Simulation summary

Calculations on antipolar orthorhombic (Pbca) Hf0.5Zr0.5O2 with Sm on 6.25% of the cation sites and compensating vacancies on 1.56% of the O sites (stress-free, one quasi-random Hf15Zr15Sm2O63 cell) with r2SCAN+rVV10 (remark: not checked against measurements; 4f levels left out) yield a theoretical bandgap energy (counting any defect levels) of 3.94 eV.

Calculations on BaTiO3 (perovskite, 8 f.u. cell, 2 Zr in place of Ti) (stress-free monoclinic Cm structure, one SQS configuration) with DD-PBE0 on r2SCAN+rVV10 geometries (remark: not checked against measurements) yield a theoretical bandgap energy of 4.10 eV.

With HSE, we obtain for wurtzite Al0.83Sc0.17N with La on 16.7% of the cation sites (stress-free, one quasi-random Al32Sc8La8N48 cell) (remark: this method missed its lab check) a theoretical bandgap energy (counting any defect levels) of 3.35 eV.

With HSE06 on r2SCAN+rVV10 geometries, we obtain for orthorhombic antipolar HfO2 (space group No. 61, Pbca) containing indium on 6.25% and tantalum on 6.25% of its cation sites (fully relaxed Hf28In2Ta2O64 supercell, one special quasi-random structure) (remark: not checked against measurements) a theoretical bandgap energy (counting any defect levels) of 5.41 eV.

With r2SCAN+rVV10, we obtain for polar orthorhombic (Pca21) Hf0.5Zr0.5O2 with Ga on 6.25% of the cation sites and F on 3.12% of the anion sites (fully relaxed Hf15Zr15Ga2O62F2 supercell, one special quasi-random structure) (remark: not checked against measurements) a theoretical bandgap energy (counting any defect levels) of 4.56 eV.

With HSE06 on r2SCAN+rVV10 geometries, we obtain for wurtzite AlN with Y on 8.33% of the cation sites ((0001) film at +2% biaxial strain, one quasi-random Al44Y4N48 cell) (remark: this method missed its lab check) a theoretical bandgap energy (counting any defect levels) of 4.78 eV.

With HSE06 on r2SCAN+rVV10 geometries, we obtain for rutile TiO2 with 1 Mg_Ti and 1 V_O per 8-f.u. cell (lowest-energy arrangement considered, (110) film with in-plane lattice parameters fixed to those of SnO2, SG P1) (remark: not checked against measurements; for one orientation of the dopants) a theoretical bandgap energy of 3.97 eV.

Calculations on vacancy-compensated Mg-doped ZrO2 in the antipolar Pbca structure, 3.12% Mg on cation sites, 1.56% V_O on O sites (+1% biaxial strain relative to the polar phase's (111) plane, lowest-energy orientation for this phase, one Zr31MgO63 SQS cell) with HSE06 on r2SCAN+rVV10 geometries (remark: not checked against measurements) yield a theoretical bandgap energy (counting any defect levels) of 5.16 eV.